The reaction Hf(NO3)4 → Hf(NO3)3* + NO3* at a full inhibitor layer of (dimethylamino)trimethylsilane (bound by SiMe3(NMe2) + H* → SiC3H9* + C2H7N; 2.5 per nm²) on amorphous HfO2 with 6.7 OH per nm² (1.19 nm² cell) was studied in HSE06-D3(BJ)//r2SCAN+rVV10 (remark: not checked against measurements; one patch of a glass that a learned potential made), where its reaction energy from the separated reactants to the adsorbed products equals -0.80 eV.

The reaction MoCl5 → MoCl4* + Cl* at a full inhibitor layer of diethyl disulfide (bound by Et2S2 → 2 C2H5S*; 2.8 per nm²) on pristine TiN(100) (1.78 nm² surface unit cell) was studied in optB88-vdW//r2SCAN+rVV10 (remark: not checked against measurements; other bonds change too), where its reaction energy from the separated reactants to the adsorbed products equals -1.73 eV.

The reaction Si-H* + Ru(EtCp)2 → Si-Ru(EtCp)* + EtCpH (Ru(EtCp)2 = bis(ethylcyclopentadienyl)ruthenium) on β-Si3N4(0001) with a mixed termination of Si-H at 6.0 nm⁻² and NH at 6.0 nm⁻² (1.50 nm² surface unit cell) was studied in HSE06-D3(BJ)//r2SCAN+rVV10 (remark: not checked against measurements), where its reaction energy from the separated reactants to the adsorbed products equals 1.30 eV, its reaction energy from the separated reactants to the separated products equals 1.80 eV and its by-product desorption energy equals 0.50 eV.

The reaction O-H* + Hf(MeCp)2Me(OMe) → O-Hf(MeCp)2Me* + MeOH (Hf(MeCp)2Me(OMe) = methoxo(methyl)bis(methylcyclopentadienyl)hafnium) on amorphous SiO2 after drying, with exposed, strained Si and a free OH coverage of 1.4 per nm² (1.45 nm² surface unit cell) was studied in ωB97M-V//r2SCAN+rVV10 (remark: not checked against measurements; one patch of a glass that a learned potential made; the gaseous product is hardly bound there; the slab has a lower form), where its reaction energy from the separated reactants to the adsorbed products equals -1.14 eV.

Within rev-vdW-DF2//r2SCAN+rVV10, the reaction Ru(chd)(CO)2* + H2 → RuH(CO)2(chd·H)* on hydroxylated monoclinic ZrO2(-111), with 4.5 bridging OH per nm², carrying the product of Ru(chd)(CO)3 → Ru(chd)(CO)2* + CO (1.33 nm² surface unit cell) (remark: not checked against measurements; other bonds change too; the path runs on past a lower product; the reference surface relaxed to a lower form) is found to have a reaction energy from the separated reactants to the adsorbed products of 0.67 eV.

The reaction MoO2Cl2 → MoOCl2* + O* at a full inhibitor layer of butanal (bound by butanal → C4H7O* + ½ H2; 3.8 per nm²) on clean ruthenium (0001) surface (1.57 nm² surface unit cell) was studied in rev-vdW-DF2//r2SCAN+rVV10 (remark: not checked against measurements; the inhibitors move aside, over an unknown barrier), where its reaction energy from the separated reactants to the adsorbed products equals -1.17 eV.

Within HSE06-D3(BJ)//r2SCAN+rVV10, the reaction GeCl4 → GeCl3* + Cl* (opening one of the surface's Si-Ge bonds) on Si0.5Ge0.5(100)-2×1 surface with one chlorine atom bonded to each end of every dimer (1.22 nm² surface unit cell) (remark: not checked against measurements; one random arrangement of the alloy) is found to have a reaction energy from the separated reactants to the adsorbed products of 0.63 eV.

Within rev-vdW-DF2//r2SCAN+rVV10, the reaction WOCl4 → WOCl3* + Cl* at a full inhibitor layer of butanethiol (bound by BuSH → C4H9S* + ½ H2; 6.1 per nm²), less one molecule per cell, on clean tungsten (110) surface (1.48 nm² surface unit cell) (remark: not checked against measurements; the inhibitors move aside, over an unknown barrier; the reference layer relaxed to a lower form) is found to have a reaction energy from the separated reactants to the adsorbed products of -1.80 eV.

Within rev-vdW-DF2//r2SCAN+rVV10, the reaction Hf(NMe2)4 → C8H23HfN4* + H* (by C-H scission; Hf(NMe2)4 = tetrakis(dimethylamido)hafnium) at a full inhibitor layer of aniline (bound by aniline → C6H6N* + ½ H2; 3.0 per nm²) on clean rhodium (111) surface (0.99 nm² surface unit cell) (remark: not checked against measurements; a product has no bond to the surface, and might desorb; its electronic state is in doubt; r2SCAN+rVV10's magnetism here may be an artefact) is found to have a reaction energy from the separated reactants to the adsorbed products of -0.07 eV.

The reaction O-H* + RuCpEt(CO)2 → O-Ru(C5H5)(CO)2* + C2H6 (RuCpEt(CO)2 = dicarbonyl(cyclopentadienyl)(ethyl)ruthenium) on wurtzite CoO(0001) with 5.7 bridging OH per nm² (a model of cobalt's native oxide) (1.40 nm² cell) was studied in r2SCAN+rVV10 (remark: not checked against measurements), where its reaction energy from the separated reactants to the adsorbed products equals -0.46 eV, its reaction energy from the separated reactants to the separated products equals -0.01 eV and its by-product desorption energy equals 0.45 eV.

Within r2SCAN+rVV10, the reaction Mo(CO)6 → MoC6O6* (in which the surface's O-H bond parts) on hydroxyl-covered wurtzite ZnO(0001) (bridging OH coverage 5.6 nm⁻²) (1.08 nm² surface unit cell) (remark: not checked against measurements; the polar slab has an unscreened field) is found to have a reaction energy from the separated reactants to the adsorbed products, with the surface annealed of -1.46 eV.

The reaction Ir(MeCp)(chd) → C12H14Ir* + H* (by C-H scission; Ir(MeCp)(chd) = (1,3-cyclohexadiene)(methylcyclopentadienyl)iridium) on clean copper (111) surface (0.88 nm² surface unit cell) was studied in optB88-vdW//r2SCAN+rVV10 (remark: not checked against measurements), where its reaction energy from the separated reactants to the adsorbed products, with the surface annealed equals -0.42 eV.

Within r2SCAN+rVV10, the reaction O-H* + Mo(PhEt)2 → O-Mo(PhEt)(PhEt·H)* (Mo(PhEt)2 = bis(ethylbenzene)molybdenum) on 4H-SiC(0001), with one OH on each top Si atom (0.98 nm² cell) (remark: not checked against measurements; on the hexagonally stacked one of this polytype's two terraces; the path runs on past a lower product) is found to have a reaction energy from the separated reactants to the adsorbed products of 1.24 eV.

The reaction [C4H9S]* + Hf(NMe2)4 → NMe2* + [C4H9S]Hf(NMe2)3 (Hf(NMe2)4 = tetrakis(dimethylamido)hafnium) at a full inhibitor layer of butanethiol (bound by BuSH → C4H9S* + ½ H2; 5.0 per nm²), less one molecule per cell, on molybdenum (110) surface with an ordered (2×1) oxygen adlayer in three-fold hollows at half-monolayer coverage (1.82 nm² surface unit cell) was studied in rev-vdW-DF2//r2SCAN+rVV10 (remark: not checked against measurements; the reference layer relaxed to a lower form), where its reaction energy from the separated reactants to the adsorbed products equals 1.13 eV.

The reaction [C5H5N]* + Ru(tmm)(CO)3 → [C5H5N]Ru(tmm)(CO)2* + CO (Ru(tmm)(CO)3 = tricarbonyl(trimethylenemethane)ruthenium) at a full inhibitor layer of pyridine (bound by pyridine → C5H4N* + H*; 2.0 per nm²), less one molecule per cell, on a-MoO3 with 4.1 OH/nm² (Mo native oxide model) (1.46 nm² surface unit cell) was studied in rev-vdW-DF2//r2SCAN+rVV10 (remark: not checked against measurements; a structure isn't fully relaxed; one patch of a glass that a learned potential made), where its reaction energy from the separated reactants to the separated products equals 1.61 eV.

Within ωB97M-V//r2SCAN+rVV10, the reaction Ge-H* + Si2H6 → Ge-SiH3* + SiH4 on Ge(100)-2×1:H, with a single H on every dimer atom (1.28 nm² surface unit cell) (remark: not checked against measurements; other bonds change too) is found to have a reaction energy from the separated reactants to the adsorbed products of -0.67 eV, a reaction energy from the separated reactants to the separated products of -0.47 eV and a by-product desorption energy of 0.20 eV.

Within optB88-vdW//r2SCAN+rVV10, the reaction O-[C3H9Si]* + MoCl5 → O-MoCl4* + [C3H9Si]Cl at a full inhibitor layer of (dimethylamino)trimethylsilane (bound by SiMe3(NMe2) + H* → SiC3H9* + C2H7N; 3.4 per nm²), less one molecule per cell, on Si(100)-(2×1), with one OH and one H on each dimer, and every OH on the same side of the row (1.18 nm² cell) (remark: not checked against measurements) is found to have a reaction energy from the separated reactants to the adsorbed products of -0.99 eV and a reaction energy from the separated reactants to the separated products of -0.72 eV.

The reaction O-[C3H9Si]* + Hf(NMe2)4 → O-Hf(NMe2)3* + [C3H9Si]NMe2 (Hf(NMe2)4 = tetrakis(dimethylamido)hafnium) at a full inhibitor layer of (dimethylamino)trimethylsilane (bound by SiMe3(NMe2) + H* → SiC3H9* + C2H7N; 2.5 per nm²) on a-Si2N2O with NH2, OH and NH surface densities of 1.7, 3.4 and 3.4 nm⁻² (1.18 nm² surface unit cell) was studied in rev-vdW-DF2//r2SCAN+rVV10 (remark: not checked against measurements; its edge-sharing tetrahedra may be unusually reactive; one patch of a glass that a learned potential made; the slab has a lower form), where its reaction energy from the separated reactants to the adsorbed products equals 1.64 eV and its reaction energy from the separated reactants to the separated products equals -0.18 eV.

The reaction RuCp2 → Ru(C5H5)* + C5H5* (RuCp2 = bis(cyclopentadienyl)ruthenium) on non-crystalline RuO2 skin on Ru(0001) carrying 3.8 OH groups per nm² (native oxide of ruthenium, modelled) (1.57 nm² surface unit cell) was studied in RPBE//r2SCAN+rVV10 (remark: not checked against measurements; its electronic state is in doubt; one patch of a glass that a learned potential made), where its reaction energy from the separated reactants to the adsorbed products, with the surface annealed equals 2.05 eV.

Within HSE06-D3(BJ)//r2SCAN+rVV10, the reaction O-H* + HfCp(NMe2)3 → O-Hf(NMe2)3* + CpH (HfCp(NMe2)3 = (cyclopentadienyl)tris(dimethylamido)hafnium) on hydroxylated (0001) surface of hexagonal La2O3 with 10.0 OH groups per nm² (1.20 nm² surface unit cell) (remark: not checked against measurements; other bonds change too; the slab has a lower form; the surface has many forms, and lower ones may exist) is found to have a reaction energy from the separated reactants to the adsorbed products of -1.63 eV, a reaction energy from the separated reactants to the separated products of -1.12 eV and a by-product desorption energy of 0.51 eV.